First-principles data

* CH₃(a) → CH₂(a) + H(a) step on the C49-TiSi₂(021) slab terminated by Si (bulk cell with a < c < b): harmonic transition-state theory on optB88-vdW//rev-vdW-DF2 (remark: the same calculation in rev-vdW-DF2 missed its lab check on barriers) log10 of the forward rate constant in s⁻¹ (200 °C) 4.1, log10 of the forward rate constant in s⁻¹ (300 °C) 5.7, log10 of the forward rate constant in s⁻¹ (400 °C) 6.7, log10 of the backward rate constant in s⁻¹ (300 °C, per site at unit coverages) 8.5
* bare W(110) versus amorphous Si₃N₄ with 4.3 NH₂ and 4.3 NH per nm², initial uptake of Mo(C6H6)2 after the inhibitor acetic acid (100 Pa; a full layer wherever it stays), precursor at 10 Pa: transition-state theory on r2SCAN+rVV10 (no better than guessing on published processes) (remark: this method missed its lab check on sticking probabilities; first steps on ideal surfaces, not a film's selectivity; one patch of a glass that a learned potential made; the slab has a lower form; this approach missed its lab check on selectivity; uptake on Si3N4 is rough; uptake on W(110) is rough) log10 of the uptake rate on W(110) over that on Si3N4 (250 °C) -10.2, log10 of the uptake rate on W(110) over that on Si3N4 (350 °C) -9.2
* low-density amorphous InGaZnO₄ (5.53 g/cm³), O atom (of a hydroxyl; neighbours Ga at 1.88 Å (which has 4 O), In at 2.18 Å (5 O); H at 0.988 Å; 0.99 Å from the defect) at interstitial H (charge +1; as a hydroxyl; nearest metals Ga at 2.3 Å, In at 2.8 Å, In at 2.9 Å, In at 3.2 Å and In at 3.3 Å): r2SCAN ΔSCF (remark: a learned potential made the glass; without the cell's charged background, about 0.2 eV higher per unit of positive charge) core-level O 1s binding-energy shift (relative to its element's mean in the defect-free film) 1.34 eV
* BF₃ on Si₀.₅Ge₀.₅(100)-(2×1):H, one H on every dimer atom, coverage 0.82 per nm², intact: r2SCAN+rVV10 (remark: one random arrangement of the alloy) net Bader charge on the adsorbate -0.05 e, vacuum level shift on adsorption 0.06 eV
* first transition state in the aqueous cleavage of the Si-C bond of SiF3-CH(SiH3)2 (a cluster model of SiC or SiCO) by HF2⁻, 3 further explicit waters, etchant at 1 mol/L, associative path; at this point: Si-F forms: ωB97M-V/SMD//B3LYP-D4 Si-C Wiberg bond order (bond to the leaving group) 0.80, intrinsic atomic orbital charge on the central Si 1.97 e, intrinsic atomic orbital charge on the leaving C -1.31 e, Si-F Wiberg bond order (forming bond) 0.15
* amorphous In-Zn oxide (In:Zn = 1:1), In atom (bonded to 5 O at 2.06 to 2.21 Å), defect-free, quenched sample 4: LAK on r2SCAN geometries (remark: such values missed their lab check, which had only other elements; a learned potential made the glass) quadrupole coupling C_Q of ¹¹⁵In 200 MHz
* the reaction SiCl3I* → SiCl2I* + Cl* on Ni-terminated δ-Ni2Si(100) (axes b < a < c): harmonic transition-state theory on rev-vdW-DF2 (remark: this method missed its lab check on barriers; the saddle is mainly another motion than the bond's breaking) log10 of the forward rate constant in s⁻¹ (200 °C) 9.3, log10 of the forward rate constant in s⁻¹ (300 °C) 9.9, log10 of the forward rate constant in s⁻¹ (400 °C) 10.3, log10 of the reaction probability per collision from the gas (300 °C) 0.0
* an extra Mg atom in organosilicate glass (SiCOH) with one methyl group to each Si, Fermi level at mid-gap: PBEsol on r2SCAN geometries (remark: not checked against measurements; the glass is a bond-switching model) most stable charge state 2 e